Formula	Symmetry	Functional	Remark	Formation energy [eV/atom]	experiment
HfZr2C3	P3m1	MACE-MPA-0 (machine-learned potential)	-	-0.32	-
SnTaSe2	P-6m2, no. 187	DFT-LDA	-	-0.68	-
Zn4SSe2Te	P-4m2, no. 115	r2SCAN meta-GGA	-	-0.78	-
Y6AsPS4	C2/m, no. 12	PET-OMat-S (machine-learned potential)	-	-1.91	-
Bi2FeBa3O9	P-3m1, no. 164	r2SCAN+rVV10	doubtful: it includes the strain energy of another functional's geometry	-2.14	-
TiCaO3	R3c, no. 161	WC	doubtful: it includes the strain energy of another functional's geometry	-3.39	TiCaO3 (monoclinic): formation enthalpy = -1662 kJ/mol
Ca4N2Se	Cmcm, no. 63	r2SCAN+rVV10	doubtful: it includes the strain energy of another functional's geometry	-1.36	-
Al6PAs4Sb	P3m1	rSCAN	-	-0.57	-